CsCoF6 in C2/m was studied in r2SCAN+U, where its total magnetic moment per atom equals 0.00 μ_B/atom.
Within r2SCAN, ZrPdAl in P63/mmc is found to have an energy width ΔE of the hyperbolic window of 0.00 eV and an avg. Im ε_inter for λ from 800 to 2500 nm of 35.
Within r2SCAN + spin-orbit coupling, BaTcH9 in P63/mmc is found to have a spin-splitting energy ΔE (VB) of 0.00 meV, a valence-band spin-splitting coefficient α of 0.00 eV Å, a magnitude of the conduction-band spin splitting of 0.00 meV and a linear spin-splitting coefficient of the conduction band of 0.00 eV Å.
Within r2SCAN, LaYMo2C3 in Cm is found to have a density of electronic states at ε_F of 0.49 per eV per atom.
Within r2SCAN, SrAg6Si2 in P4/mmm is found to have a d_NN(Si–Si) of 2.37 Å, a nearest-neighbour bond length d(Ag–Si) of 2.59 Å, a d_NN(Ag–Ag) of 2.87 Å and a nearest-neighbour bond length d(Sr–Si) of 3.35 Å.
LaBiOSe2 in P4/nmm was studied in r2SCAN+rVV10, where its m_e* equals 0.19 m_e.
Within r2SCAN, Y3Pt4Si4 in Immm is found to have an Y 4d projected DOS at the Fermi level (states/eV per Y atom) of 0.46, a Pt 5d projected DOS at the Fermi level (states/eV per Pt atom) of 0.20 and a Si 3p projected DOS at the Fermi level (states/eV per Si atom) of 0.25.
Within r2SCAN, BaCu2In in P63/mmc is found to have a R(450 nm) of 37 %, a R(550 nm) of 58 %, a R(633 nm) of 61 % and a R(650 nm) of 61 %.
Within r2SCAN, VFeBeGa in F-43m is found to have a mean Bader atomic volume of vanadium of 10.8 Å^3, a mean Bader atomic volume of iron of 13.9 Å^3, a mean Bader atomic volume of beryllium of 4.2 Å^3 and a mean Bader atomic volume of gallium of 16.0 Å^3.
Within r2SCAN, Fe2Rh3Pt2 in Cmmm is found to have a density of electronic states at ε_F of 0.92 per eV per atom.
La3MgO in Imm2 was studied in r2SCAN+rVV10, where its interband contribution to ε_2 at 3 eV equals 6.1 and its interband contribution to ε_2 at 5 eV equals 3.4.
Within r2SCAN, Li2AgBi3Se6 in C2/m is found to have a convex hull distance ΔE_hull of 0.0 meV atom⁻¹, an energy of cohesion of 2.99 eV/atom, a density ρ of 6.89 g/cm^3 and a formation energy with SOC of -0.581 eV/atom.